DFT results

| Compound | Symmetry | Theory | Result |
|---|---|---|---|
| Sc4Mg3In intermetallic | No. 139 | DFT (r2SCAN) | interband ε2 (0.5 eV) 45; interband ε2 (0.75 eV) 25; interband ε2 (1 eV) 23; interband ε2 (1.25 eV) 25; interband ε2 (1.5 eV) 24; interband ε2 (2 eV) 18 |
| MgMn5O9F | No. 1 | r²SCAN+U | field gradient Vzz (Mg) -1.20 ×10²¹ V/m²; field gradient's asymmetry (Mg) 0.51; quadrupole coupling size (Mg) 5.79 MHz; highest NQR line (Mg) 1.66 MHz; field gradient Vzz (F) 5.19 ×10²¹ V/m²; field gradient's asymmetry (F) 0.53 |
| NaAg2HCl4 | No. 42 | DFT (r2SCAN) | mean Bader charge (Na) 0.88 e; mean Bader charge (Ag) 0.62 e; mean Bader charge (H) 0.42 e; mean Bader charge (Cl) -0.64 e |
| Sr3EuRhO6 (strontium europium rhodium oxide) | No. 167 | r²SCAN shifted to the HSE06 gap | calculated onset above band gap 0.01 eV; onset of direct absorption at 10 per μm 2.77 eV; direct absorption at 589 nm 0.00 per μm; efficiency of an ideal solar cell 0.5 μm thick by direct absorption 13.5 % |
| AgIrTe4 (silver iridium telluride) | No. 10 | r²SCAN+rVV10 | resistivity times mean free path along worst axis 98.1 ×10⁻¹⁶ Ω m² |
| PaCr2B6 (protactinium chromium boride) | No. 71 | DFT (r2SCAN) | interband ε2 (0.5 eV) 46; interband ε2 (0.75 eV) 47; interband ε2 (1 eV) 56; interband ε2 (1.25 eV) 38; interband ε2 (1.5 eV) 28; interband ε2 (2 eV) 23 |
| Rh4Pt4Sb (rhodium platinum antimonide) | No. 139 | DFT (r2SCAN) | volume 15 Å³/atom |
| MnVO3 (manganese vanadium oxide) | No. 63 | hybrid DFT (HSE06) | calculated band gap 3.3 eV |